Calculated properties

| formula | space group | system | lab value | method | remark | formation energy [eV/atom] |
|---|---|---|---|---|---|---|
| Co1 Mo1 Se4 | P2/c | - | - | r2SCAN | - | -0.32 |
| C10H12Cl2AuN4O2 | P-1 | - | - | GAM | doubtful: it includes the strain energy of another functional's geometry | -0.18 |
| Ag2HgPbS2Te2 | Aem2 | - | - | WC | doubtful: it includes the strain energy of another functional's geometry | -0.06 |
| Au2 In1 Sb3 | Imm2 | - | - | r²SCAN+D3(BJ) | doubtful: it includes the strain energy of another functional's geometry | 0.00 |
| 6H-SiC | - | relaxed from P63mc | formation enthalpy = -65.2 kJ/mol, or -0.338 eV/atom (6H, 298 K) | PBEsol | - | -0.27 |
| Cu4 Ge1 | P4/nbm | - | - | PBEsol | - | 0.14 |
| Au1 Br2 Cl1 K2 Rb2 | P2/m | - | - | rSCAN | doubtful: it includes the strain energy of another functional's geometry | -1.62 |
| Cd1 Pb5 Se6 | C2/m | - | - | HSE06 | - | -0.60 |
| Cd1 Co6 Cu2 Si3 | Cmmm | - | - | HSE06 | doubtful: it includes the strain energy of another functional's geometry | 0.06 |
| Cl2 Cu1 O2 Sr2 | I4/mmm | - | - | LDA | - | -2.55 |
| ordered Bi2S1.5Te1.5 | R3m | - | - | r²SCAN+D4 | doubtful: it includes the strain energy of another functional's geometry | -0.37 |
| Ti4Te3SeH4I4 | R3m | - | - | SCAN+rVV10 | doubtful: it includes the strain energy of another functional's geometry | -0.77 |